Calculated properties

| formula | symmetry | system | theory | remark | result |
|---|---|---|---|---|---|
| Al1 In7 P8 | F-43m | P on the In site (PIn), Wyckoff position 4a (0, 0, 0) | r2SCAN+rVV10 with HSE06 band edges | further charges may be stable | number of unpaired electrons in the +2 charge state 0.00; number of unpaired electrons in the +1 charge state 1; number of unpaired electrons in the 0 charge state 0.00 |
| Ag1 Ga1 Mg1 Se3 | Cm | (010) surface plane, Ag1 Ga1 Mg1 Se3 termination above Ag1 Ga1 Mg1 Se3 | r2SCAN+rVV10 | - | shift of the outer Ga atoms toward the vacuum, relative to the slab midplane -0.52 angstrom; shift of the outer Mg atoms toward the vacuum, relative to the slab midplane -0.45 angstrom; shift of the outer Ag atoms toward the vacuum, relative to the slab midplane -0.68 angstrom |
| Fe7 W6 | R-3m | (01-12) surface plane, a half layer of Fe termination above W, Fe and W2Fe2 | r2SCAN | - | work function φ 4.44 eV |
| scheelite SrWO4 | I4_1/a | N on the O site (NO), at the defect's most favorable μ limit | r2SCAN with HSE06 band edges | further charges may be stable | formation energy for E_F in the middle of the band gap 2.11 eV |
| β-Si3N4 | - | migration of the Ag interstitial, singly positive | RPA+ on r2SCAN's orbitals | this method missed its lab check | migration energy along the [0 0 1] direction 0.06 eV |
| As2 Cd2 Sr1 | P-3m1 | (10-11) surface plane, Cd termination above As | r2SCAN+rVV10 | - | shift of the outer Cd atoms toward the vacuum, relative to the slab midplane -0.50 angstrom |
| La0.25Ca0.75VO3 | Pnma | statistically disordered mixed crystal | r2SCAN+U | - | mixing enthalpy -9.0 meV per atom; regular solution parameter Ω -0.241 eV per shared site; net spin magnetic moment per atom 0.00 μ_B/atom; density 4.90 g/cc; relative volume deviation from Vegard's law 0.0 % |
| 3C-SiC | F-43m | Na interstitial (Na(i)), at the defect's most favorable μ limit | r2SCAN with HSE06 band edges | - | charge-state +1 formation energy (E_F at the VB maximum) 5.20 eV; charge-state 0 formation energy (E_F at the VB maximum) 7.39 eV |